Calculated properties

When Ti substituting for Ru in B2 RuAl (space group Pm-3m) (1 in 16) is calculated with DFT-HSE06 (remark: doubtful: it includes the strain energy of another functional's geometry), the substitution energy is -0.47 eV.
We ran DFT-HSE06 on the (100) facet of LaSc2Ga4 intermetallic (space group Immm, No. 71) (8.1 Å film) and found that its calculated band gap is 0.00 eV.